YAsS in #11, nonmagnetic calculation; DFT-r2SCAN; heat of formation: -1.79 eV atom⁻¹
Na2PbF6 in P-31m; r2SCAN+rVV10, averaged at 300 K; average effective mass of holes: 11.47 m0
VNbO₄F₂ in #4; DFT-r2SCAN; magnetic moment per atom: 0.00 μ_B/atom
Al2O3: α-Al2O3 with 1 C and 2 Ga added, and 1 Al and 1 O removed, in charge state −1, structure a47f1d; our DFT code (PBEsol); energy referenced to the starting point: -1.02 eV
ZrNa₂N₂ in #164; r2SCAN+rVV10; average volume per atom: 17.1 Å^3/atom
TlNi2Se2 in I4/mmm; DFT-PBE; magnetic moment per atom: 0.00 μ_B/atom
Ti-gated AlN/GaN (11 ML barrier, ε = +0%, In in channel layer 3); our DFT code (PBE) (remark: planes in order from the GaN); sheet carrier concentration: 42.6 10¹²/cm²; minimum nitride-plane buckling: 0.57 angstrom; depth of the confined electron gas: 5.66 angstrom; subband splitting ΔE: 1.01 eV
LAU-framework SiO₂ at a temperature of 225 K and a pressure of 2 bar, pure Kr; VASP (rev-vdW-DF2); activation barrier for diffusion in the crystal: 6.56 RT; log₁₀ of Henry's constant K_H in mmol/(g·bar): 2.19